Relaxed structures from a DFT study of atomic H adsorbed on Si-terminated Mo3Si(110) precovered with 17.7 H per nm²

They can include metastable forms and reference structures, such as a clean host or a free molecule. Learned potentials proposed many of the starting structures, and made any amorphous part.

A slab (H25Mo48Si24), relaxed in rev-vdW-DF2 with the first 32 atoms held:
97
Lattice="11.9807 0 0 -3.9936 11.2955 0 0 0 22.5" pbc="T T F"
Si 5.99 0 6
Si 9.984 1.412 6
Si 1.997 2.824 6
Si 5.99 4.236 6
Si -1.997 5.648 6
Si 1.997 7.06 6
Si 5.99 8.472 6
Si -1.997 9.884 6
Mo 0.499 0.706 6.865
Mo 3.494 0.706 6.865
Mo -0.499 3.53 6.865
Mo 8.486 3.53 6.865
Mo 4.493 6.354 6.865
Mo 7.488 6.354 6.865
Mo 0.499 9.178 6.865
Mo 3.494 9.178 6.865
Mo 7.987 0.706 7.729
Mo 5.99 2.118 7.729
Mo 3.994 3.53 7.729
Mo 1.997 4.942 7.729
Mo 0 6.354 7.729
Mo -1.997 7.766 7.729
Mo 7.987 9.178 7.729
Mo 5.99 10.589 7.729
Mo 1.498 2.118 8.594
Mo 10.483 2.118 8.594
Mo 6.489 4.942 8.594
Mo 9.485 4.942 8.594
Mo 2.496 7.766 8.594
Mo 5.491 7.766 8.594
Mo -1.498 10.589 8.594
Mo 1.498 10.589 8.594
Si 4 1.421 9.415
Si 7.981 2.815 9.415
Si 0.002 4.239 9.409
Si 3.994 5.652 9.399
Si 7.993 7.064 9.445
Si -0.005 8.467 9.444
Si 3.993 9.879 9.399
Si 7.985 11.293 9.409
Mo 6.509 0.746 10.301
Mo 9.455 0.662 10.335
Mo 5.471 3.49 10.301
Mo 2.525 3.574 10.335
Mo 1.467 6.32 10.306
Mo -1.472 6.391 10.297
Mo -2.522 9.14 10.297
Mo 6.52 9.212 10.306
Mo 2.002 0.723 11.127
Mo 0 2.118 11.118
Mo 9.979 3.513 11.127
Mo 7.982 4.937 11.149
Mo 3.994 7.766 11.145
Mo 0.005 10.594 11.15
Mo 5.982 6.341 11.151
Mo 2.005 9.191 11.151
Mo 4.423 2.009 12.075
Mo 7.558 2.227 12.076
Mo 0.414 4.833 12.071
Mo 3.569 5.034 12.065
Mo 8.439 7.664 12.137
Mo -0.452 7.867 12.137
Mo 4.419 10.497 12.065
Mo 7.574 10.698 12.071
H 3.31 0.495 12.541
H 0.652 0.962 12.526
H -0.652 3.273 12.526
H 8.671 3.742 12.541
H 7.345 6.121 12.545
H 4.657 6.611 12.542
H 3.331 8.92 12.542
H 0.642 9.41 12.545
Si -1.878 5.687 12.839
Si -2.116 9.844 12.839
Si 6.079 0.186 12.867
Si 9.812 1.177 12.944
Si 2.168 3.059 12.944
Si 5.902 4.05 12.868
Si 1.813 6.916 12.868
Si 6.174 8.615 12.868
H -1.997 7.77 13.268
H 3.167 4.453 13.691
H 4.82 11.078 13.691
H 4.468 2.099 13.806
H 7.513 2.136 13.806
H 0.528 4.961 13.795
H 8.118 7.746 13.837
H -0.131 7.783 13.837
H 7.46 10.572 13.795
H 2.301 7.229 14.249
H 5.686 8.303 14.249
H 10.185 1.674 14.301
H 1.796 2.562 14.301
H 6.103 4.544 14.269
H 9.741 5.359 14.253
H -1.754 10.172 14.253
H 1.884 10.988 14.269

A slab (H25Mo48Si24), relaxed in rev-vdW-DF2 with the first 32 atoms held:
97
Lattice="11.9807 0 0 -3.9936 11.2955 0 0 0 22.5" pbc="T T F"
Si 5.99 0 6
Si 9.984 1.412 6
Si 1.997 2.824 6
Si 5.99 4.236 6
Si -1.997 5.648 6
Si 1.997 7.06 6
Si 5.99 8.472 6
Si -1.997 9.884 6
Mo 0.499 0.706 6.865
Mo 3.494 0.706 6.865
Mo -0.499 3.53 6.865
Mo 8.486 3.53 6.865
Mo 4.493 6.354 6.865
Mo 7.488 6.354 6.865
Mo 0.499 9.178 6.865
Mo 3.494 9.178 6.865
Mo 7.987 0.706 7.729
Mo 5.99 2.118 7.729
Mo 3.994 3.53 7.729
Mo 1.997 4.942 7.729
Mo 0 6.354 7.729
Mo -1.997 7.766 7.729
Mo 7.987 9.178 7.729
Mo 5.99 10.589 7.729
Mo 1.498 2.118 8.594
Mo 10.483 2.118 8.594
Mo 6.489 4.942 8.594
Mo 9.485 4.942 8.594
Mo 2.496 7.766 8.594
Mo 5.491 7.766 8.594
Mo -1.498 10.589 8.594
Mo 1.498 10.589 8.594
Si 3.999 1.421 9.415
Si 7.981 2.815 9.415
Si 0.001 4.239 9.409
Si 3.994 5.652 9.399
Si 7.992 7.064 9.445
Si -0.005 8.467 9.445
Si 3.993 9.88 9.399
Si 7.986 11.293 9.41
Mo 6.509 0.746 10.301
Mo 9.457 0.662 10.335
Mo 5.471 3.49 10.302
Mo 2.525 3.574 10.335
Mo 1.468 6.319 10.306
Mo -1.472 6.392 10.298
Mo -2.522 9.139 10.297
Mo 6.52 9.212 10.306
Mo 2.002 0.723 11.127
Mo 0 2.119 11.118
Mo 9.98 3.514 11.127
Mo 7.982 4.937 11.149
Mo 3.994 7.766 11.145
Mo 0.006 10.595 11.15
Mo 5.983 6.341 11.151
Mo 2.005 9.19 11.151
Mo 4.422 2.009 12.076
Mo 7.558 2.226 12.076
Mo 0.412 4.835 12.07
Mo 3.568 5.034 12.064
Mo 8.438 7.664 12.137
Mo -0.452 7.867 12.136
Mo 4.419 10.498 12.065
Mo 7.574 10.698 12.07
H 3.311 0.495 12.541
H 0.652 0.963 12.526
H -0.652 3.273 12.527
H 8.67 3.741 12.541
H 7.344 6.121 12.545
H 4.657 6.612 12.541
H 3.33 8.921 12.542
H 0.641 9.411 12.545
Si -1.879 5.688 12.839
Si -2.116 9.844 12.839
Si 6.08 0.186 12.868
Si 9.812 1.178 12.944
Si 2.169 3.059 12.944
Si 5.902 4.05 12.867
Si 1.813 6.917 12.867
Si 6.174 8.616 12.869
H -1.999 7.77 13.267
H 3.165 4.452 13.689
H 4.819 11.078 13.691
H 4.463 2.101 13.806
H 7.516 2.137 13.807
H 0.527 4.965 13.795
H 8.113 7.744 13.836
H -0.129 7.781 13.835
H 7.461 10.57 13.795
H 2.304 7.227 14.248
H 5.684 8.304 14.249
H 10.186 1.673 14.301
H 1.793 2.564 14.301
H 6.102 4.545 14.268
H 9.741 5.36 14.254
H -1.755 10.172 14.253
H 1.884 10.986 14.269

A slab (H25Mo48Si24), relaxed in rev-vdW-DF2 with the first 32 atoms held:
97
Lattice="11.9807 0 0 -3.9936 11.2955 0 0 0 22.5" pbc="T T F"
Si 5.99 0 6
Si 9.984 1.412 6
Si 1.997 2.824 6
Si 5.99 4.236 6
Si -1.997 5.648 6
Si 1.997 7.06 6
Si 5.99 8.472 6
Si -1.997 9.884 6
Mo 0.499 0.706 6.865
Mo 3.494 0.706 6.865
Mo -0.499 3.53 6.865
Mo 8.486 3.53 6.865
Mo 4.493 6.354 6.865
Mo 7.488 6.354 6.865
Mo 0.499 9.178 6.865
Mo 3.494 9.178 6.865
Mo 7.987 0.706 7.729
Mo 5.99 2.118 7.729
Mo 3.994 3.53 7.729
Mo 1.997 4.942 7.729
Mo 0 6.354 7.729
Mo -1.997 7.766 7.729
Mo 7.987 9.178 7.729
Mo 5.99 10.589 7.729
Mo 1.498 2.118 8.594
Mo 10.483 2.118 8.594
Mo 6.489 4.942 8.594
Mo 9.485 4.942 8.594
Mo 2.496 7.766 8.594
Mo 5.491 7.766 8.594
Mo -1.498 10.589 8.594
Mo 1.498 10.589 8.594
Si -0.001 0 9.415
Si 4.001 1.425 9.418
Si 7.983 2.817 9.419
Si -0.002 4.237 9.392
Si 3.996 5.654 9.394
Si 7.994 7.067 9.446
Si -0.003 8.468 9.442
Si 3.995 9.881 9.398
Mo 6.511 0.745 10.299
Mo 9.461 0.668 10.339
Mo 5.473 3.493 10.302
Mo 2.531 3.578 10.325
Mo 1.471 6.316 10.332
Mo -1.473 6.403 10.292
Mo -2.522 9.144 10.298
Mo 6.52 9.211 10.303
Mo 2.006 0.727 11.129
Mo 0.012 2.135 11.122
Mo 9.989 3.527 11.13
Mo 5.983 6.343 11.15
Mo 3.993 7.766 11.14
Mo 2.007 9.191 11.143
Mo 0.008 10.596 11.144
Mo 7.983 4.943 11.151
Mo 4.429 2.005 12.081
Mo 7.559 2.226 12.075
Mo 0.414 4.846 12.057
Mo 3.581 5.027 12.057
Mo 8.434 7.666 12.144
Mo -0.458 7.877 12.121
Mo 4.418 10.495 12.065
Mo 7.572 10.699 12.069
H 3.325 0.484 12.541
H 0.647 0.964 12.521
H -0.665 3.258 12.531
H 8.671 3.736 12.538
H 7.332 6.13 12.549
H 4.649 6.612 12.539
H 3.322 8.917 12.54
H 0.643 9.414 12.535
Si -1.915 5.698 12.817
Si -2.124 9.851 12.841
Si 6.087 0.184 12.87
Si 9.809 1.173 12.948
Si 2.21 3.018 12.917
Si 5.906 4.048 12.871
Si 1.755 6.874 12.924
Si 6.169 8.622 12.869
H -1.993 7.777 13.268
H 3.197 4.478 13.69
H 0.783 5.381 13.696
H 4.818 11.075 13.693
H 4.419 2.083 13.813
H 7.537 2.15 13.807
H 8.133 7.729 13.848
H -0.056 7.781 13.81
H 7.478 10.613 13.798
H 5.682 8.299 14.248
H 10.184 1.677 14.302
H 1.731 2.644 14.282
H 6.116 4.546 14.27
H 9.818 5.348 14.253
H 2.305 7.206 14.273
H -1.743 10.174 14.251
H 1.884 10.977 14.267

A slab (H25Mo48Si24), relaxed in rev-vdW-DF2 with the first 32 atoms held:
97
Lattice="11.9807 0 0 -3.9936 11.2955 0 0 0 22.5" pbc="T T F"
Si 5.99 0 6
Si 9.984 1.412 6
Si 1.997 2.824 6
Si 5.99 4.236 6
Si -1.997 5.648 6
Si 1.997 7.06 6
Si 5.99 8.472 6
Si -1.997 9.884 6
Mo 0.499 0.706 6.865
Mo 3.494 0.706 6.865
Mo -0.499 3.53 6.865
Mo 8.486 3.53 6.865
Mo 4.493 6.354 6.865
Mo 7.488 6.354 6.865
Mo 0.499 9.178 6.865
Mo 3.494 9.178 6.865
Mo 7.987 0.706 7.729
Mo 5.99 2.118 7.729
Mo 3.994 3.53 7.729
Mo 1.997 4.942 7.729
Mo 0 6.354 7.729
Mo -1.997 7.766 7.729
Mo 7.987 9.178 7.729
Mo 5.99 10.589 7.729
Mo 1.498 2.118 8.594
Mo 10.483 2.118 8.594
Mo 6.489 4.942 8.594
Mo 9.485 4.942 8.594
Mo 2.496 7.766 8.594
Mo 5.491 7.766 8.594
Mo -1.498 10.589 8.594
Mo 1.498 10.589 8.594
Si 3.992 1.418 9.413
Si 7.98 2.813 9.423
Si -0.001 4.236 9.416
Si 3.99 5.648 9.395
Si 7.988 7.059 9.416
Si 4 9.884 9.413
Si -3.992 11.292 9.395
Si -0.008 8.461 9.456
Mo 6.511 0.737 10.304
Mo 9.45 0.669 10.297
Mo 5.467 3.485 10.297
Mo 2.518 3.566 10.341
Mo 1.456 6.313 10.3
Mo -1.47 6.393 10.311
Mo -2.52 9.125 10.3
Mo 6.516 9.211 10.34
Mo 1.985 0.698 11.135
Mo -0.011 2.102 11.134
Mo 9.979 3.522 11.139
Mo 7.981 4.935 11.139
Mo 5.979 6.338 11.134
Mo 3.989 7.752 11.135
Mo 2 9.185 11.136
Mo 0.006 10.596 11.136
Mo 4.424 2.001 12.069
Mo 7.557 2.215 12.091
Mo 0.408 4.834 12.08
Mo 3.575 5.03 12.063
Mo 8.415 7.644 12.079
Mo 4.405 10.486 12.069
Mo 7.544 10.695 12.062
Mo -0.442 7.845 12.161
H 3.323 0.477 12.534
H 0.679 0.961 12.537
H -0.657 3.281 12.533
H 8.642 3.75 12.541
H 7.306 6.122 12.533
H 4.673 6.608 12.538
H 3.335 8.94 12.534
H 0.651 9.394 12.524
Si 1.905 6.906 12.82
Si -2.112 9.745 12.82
Si 6.117 0.179 12.893
Si 9.82 1.263 12.867
Si 2.163 3.054 12.941
Si 5.904 4.032 12.867
Si -1.922 5.753 12.858
Si 6.151 8.706 12.941
H 3.156 4.45 13.685
H 7.138 10.107 13.685
H 4.463 2.117 13.798
H 7.495 2.127 13.821
H 0.516 4.897 13.809
H 8.44 7.77 13.808
H 4.501 10.56 13.798
H -0.039 7.67 13.981
H -0.742 8.166 13.98
H 2.288 7.274 14.226
H -1.892 10.23 14.227
H 10.245 1.614 14.261
H 1.806 2.551 14.3
H 6.094 4.549 14.261
H 9.736 5.297 14.251
H 5.798 8.201 14.3
H 1.791 11.005 14.276

A slab (H25Mo48Si24), relaxed in rev-vdW-DF2 with the first 32 atoms held:
97
Lattice="11.9807 0 0 -3.9936 11.2955 0 0 0 22.5" pbc="T T F"
Si 5.99 0 6
Si 9.984 1.412 6
Si 1.997 2.824 6
Si 5.99 4.236 6
Si -1.997 5.648 6
Si 1.997 7.06 6
Si 5.99 8.472 6
Si -1.997 9.884 6
Mo 0.499 0.706 6.865
Mo 3.494 0.706 6.865
Mo -0.499 3.53 6.865
Mo 8.486 3.53 6.865
Mo 4.493 6.354 6.865
Mo 7.488 6.354 6.865
Mo 0.499 9.178 6.865
Mo 3.494 9.178 6.865
Mo 7.987 0.706 7.729
Mo 5.99 2.118 7.729
Mo 3.994 3.53 7.729
Mo 1.997 4.942 7.729
Mo 0 6.354 7.729
Mo -1.997 7.766 7.729
Mo 7.987 9.178 7.729
Mo 5.99 10.589 7.729
Mo 1.498 2.118 8.594
Mo 10.483 2.118 8.594
Mo 6.489 4.942 8.594
Mo 9.485 4.942 8.594
Mo 2.496 7.766 8.594
Mo 5.491 7.766 8.594
Mo -1.498 10.589 8.594
Mo 1.498 10.589 8.594
Si 0.001 0 9.416
Si 4.001 1.423 9.423
Si 7.989 2.818 9.413
Si -0.001 4.24 9.395
Si 3.987 5.648 9.413
Si -0.001 8.473 9.417
Si 3.998 9.884 9.395
Si 7.995 7.071 9.456
Mo 9.462 0.67 10.341
Mo 6.514 0.751 10.298
Mo 5.469 3.499 10.304
Mo 2.531 3.568 10.297
Mo 1.471 6.321 10.341
Mo -1.473 6.407 10.3
Mo -2.524 9.139 10.311
Mo 6.532 9.218 10.301
Mo 2.001 0.714 11.139
Mo 0.011 2.134 11.134
Mo 9.996 3.539 11.136
Mo 7.981 4.936 11.135
Mo 5.987 6.346 11.136
Mo 3.998 7.78 11.136
Mo 2.008 9.193 11.134
Mo 0.006 10.597 11.139
Mo 4.424 2.021 12.091
Mo 7.556 2.235 12.069
Mo 0.443 4.837 12.062
Mo 3.582 5.046 12.069
Mo -0.428 7.888 12.08
Mo 4.413 10.501 12.063
Mo 7.579 10.698 12.08
Mo 8.43 7.685 12.16
H 3.339 0.486 12.541
H 0.657 0.955 12.533
H -0.678 3.275 12.537
H 8.657 3.759 12.534
H 7.335 6.138 12.524
H 4.652 6.592 12.534
H 3.314 8.924 12.538
H 0.681 9.41 12.533
Si -1.882 5.787 12.821
Si 6.084 8.627 12.821
Si 6.077 0.204 12.866
Si 9.816 1.183 12.941
Si 2.16 2.974 12.866
Si 5.863 4.057 12.893
Si 1.835 6.826 12.941
Si -2.072 9.779 12.858
H 0.849 5.426 13.685
H 4.832 11.081 13.685
H 4.486 2.109 13.821
H 7.517 2.12 13.798
H 3.486 4.97 13.798
H -0.454 7.763 13.809
H 7.47 10.63 13.808
H 8.727 7.36 13.98
H 8.028 7.86 13.98
H 9.881 5.301 14.227
H 5.698 8.258 14.227
H 10.175 1.684 14.3
H 1.736 2.622 14.261
H 6.196 4.527 14.276
H 2.19 7.33 14.3
H -1.749 10.235 14.251
H 1.893 10.982 14.261

A slab (H24Mo48Si24), relaxed in rev-vdW-DF2 with the first 32 atoms held:
96
Lattice="11.9807 0 0 -3.9936 11.2955 0 0 0 22.5" pbc="T T F"
Si 5.99 0 6
Si 9.984 1.412 6
Si 1.997 2.824 6
Si 5.99 4.236 6
Si -1.997 5.648 6
Si 1.997 7.06 6
Si 5.99 8.472 6
Si -1.997 9.884 6
Mo 0.499 0.706 6.865
Mo 3.494 0.706 6.865
Mo -0.499 3.53 6.865
Mo 8.486 3.53 6.865
Mo 4.493 6.354 6.865
Mo 7.488 6.354 6.865
Mo 0.499 9.178 6.865
Mo 3.494 9.178 6.865
Mo 7.987 0.706 7.729
Mo 5.99 2.118 7.729
Mo 3.994 3.53 7.729
Mo 1.997 4.942 7.729
Mo 0 6.354 7.729
Mo -1.997 7.766 7.729
Mo 7.987 9.178 7.729
Mo 5.99 10.589 7.729
Mo 1.498 2.118 8.594
Mo 10.483 2.118 8.594
Mo 6.489 4.942 8.594
Mo 9.485 4.942 8.594
Mo 2.496 7.766 8.594
Mo 5.491 7.766 8.594
Mo -1.498 10.589 8.594
Mo 1.498 10.589 8.594
Si 4 1.416 9.41
Si 7.977 2.806 9.435
Si -0.001 4.236 9.412
Si 3.993 5.65 9.395
Si 7.988 7.064 9.442
Si -0.007 8.465 9.443
Si 3.986 9.871 9.411
Si 7.978 11.285 9.431
Mo 9.444 0.642 10.27
Mo 6.515 0.745 10.329
Mo 5.472 3.484 10.304
Mo 2.525 3.571 10.339
Mo 1.462 6.315 10.301
Mo -1.477 6.391 10.299
Mo -2.523 9.142 10.297
Mo 6.518 9.216 10.332
Mo 1.998 0.725 11.13
Mo -0.007 2.11 11.123
Mo 9.972 3.507 11.134
Mo 5.975 6.333 11.147
Mo 3.982 7.746 11.14
Mo 1.991 9.175 11.148
Mo 0.004 10.588 11.145
Mo 7.982 4.933 11.152
Mo 4.428 2.002 12.07
Mo 0.407 4.829 12.07
Mo 3.562 5.034 12.062
Mo 8.429 7.661 12.133
Mo -0.456 7.861 12.137
Mo 4.385 10.438 12.076
Mo 7.586 2.202 12.158
Mo 7.542 10.713 12.152
H 3.331 0.474 12.537
H 0.702 0.942 12.543
H -0.631 3.288 12.543
H 7.319 6.134 12.544
H 4.66 6.605 12.543
H 3.316 8.891 12.55
H 0.632 9.408 12.546
H 8.636 3.782 12.56
Si 9.841 1.203 12.722
Si -1.888 5.692 12.842
Si -2.11 9.834 12.834
Si 6.135 0.16 12.91
Si 2.174 3.045 12.94
Si 5.892 4.048 12.864
Si 1.802 6.906 12.871
Si 6.137 8.647 12.916
H -2.003 7.811 13.263
H 3.151 4.436 13.681
H 4.443 2.149 13.796
H 0.522 4.97 13.794
H 8.157 7.703 13.839
H -0.141 7.77 13.838
H 4.378 10.459 13.802
H 7.382 2.101 13.875
H 7.46 10.448 13.863
H 2.295 7.221 14.249
H -1.749 10.179 14.243
H 1.793 2.558 14.298
H 6.093 4.544 14.263
H 9.742 5.36 14.258
H 5.738 8.17 14.274
H 1.75 11.01 14.283
